{"compound": "trigonal CsKNaSb", "space_group": "P-3m1, #164", "system": "under uniaxial strain of -4.5% in the [11-20] direction, other dimensions fixed", "method": "HSE06", "remark": "without LO-TO splitting", "highest optical phonon frequency at Γ [cm⁻¹]": 169}
{"compound": "rhombohedral Na2MnSnCl6", "space_group": "R3, #146", "system": "at the lattice parameters of Na2MnSnBr6", "method": "HSE06", "theoretical energy gap [eV]": 4.0}
{"compound": "orthorhombic Pt2CuIn", "space_group": "Cmmm, #65", "method": "PBEsol", "Hill-averaged Poisson ratio": 0.351, "polycrystalline longitudinal sound velocity [km/s]": 4.253, "S-wave velocity of the polycrystalline material [km/s]": 2.040, "ΘD (elastic) [K]": 275.2}
{"compound": "wurtzite-derived Mg2PN3", "system": "under biaxial strain of -1% in the (100) plane", "method": "PBEsol", "minimum optical phonon frequency ω_min at the Γ point (imaginary modes negative) [cm⁻¹]": 237.3, "direction-averaged lattice contribution to the thermal conductivity at room temperature [W m-1 K-1]": 25.90, "direction-averaged lattice contribution to the thermal conductivity at room temperature with every element isotopically pure [W m-1 K-1]": 26.55}
{"compound": "monoclinic BeZn3Te2S2", "space_group": "C2, #5", "method": "MACE-MPA-0 (machine-learned potential)", "VRH shear modulus G [GPa]": 29.75, "VRH Young's modulus [GPa]": 75.95, "max. Γ phonon freq. (computed cell) [cm⁻¹]": 420.9, "excess enthalpy over a mechanical mixture of I-42m BeZn3Te4 and I-42m BeZn3S4 [meV/atom]": 45.09, "Hill-averaged Poisson ratio": 0.276, "polycrystalline longitudinal sound velocity [km/s]": 4.496}
{"compound": "rock-salt MgSe", "space_group": "Fm-3m", "method": "r²SCAN", "theoretical minimum vertical band gap [eV]": 3.445, "measured": "MgSe (zincblende, F-43m): band gap = 4.0 eV"}
{"compound": "Zr5Ru3", "space_group": "P4/mmm", "system": "-1.5% uniaxial strain along [110]", "method": "PBEsol", "theoretical energy gap [eV]": 0.0}
{"compound": "monoclinic Sr2CuSn3", "space_group": "Cm, #8", "method": "rev-vdW-DF2", "heat of formation [eV atom⁻¹]": -0.4}
{"compound": "orthorhombic silicon monoselenide", "space_group": "Cmc21, #36", "method": "r2SCAN+rVV10", "theoretical energy gap [eV]": 0.6}
{"compound": "rhombohedral Ga6AlP5As2", "space_group": "R3m, #160", "method": "r2SCAN+D3(BJ)-ATM", "remark": "doubtful: it includes the strain energy of another functional's geometry", "heat of formation [eV atom⁻¹]": -0.5}
{"compound": "tetragonal CaZnSi", "space_group": "I41md, #109", "method": "PBEsol", "average volume per atom [Å^3/atom]": 21}
{"compound": "Si5C", "space_group": "P3m1", "system": "+1.6% biaxial strain in the (0001) plane, other dimensions held", "method": "HSE06", "theoretical energy gap [eV]": 0.0}
{"compound": "trigonal NbMoSeTe3", "space_group": "P3m1, #156", "system": "under biaxial strain of -3% in the (0001) plane", "method": "HSE06", "net magnetic moment μ [μB per atom]": 0.1}
{"compound": "tetragonal Mg2CoPtCu4", "space_group": "I4/mmm, #139", "method": "PBEsol", "remark": "not the ground state", "net magnetic moment μ [μB per atom]": 0.1}
{"compound": "hexagonal dilithium peroxide", "space_group": "P-62m, #189", "method": "HSE06+BSE", "Eb (lowest direct exciton) [eV]": 3.288}
{"compound": "tetragonal YScCdAg", "space_group": "P4mm, #99", "method": "HISS+SOC", "density of states within about 0.2 eV of the Fermi energy [states/eV per atom]": 0.493, "average vF [10⁵ m/s]": 5.369}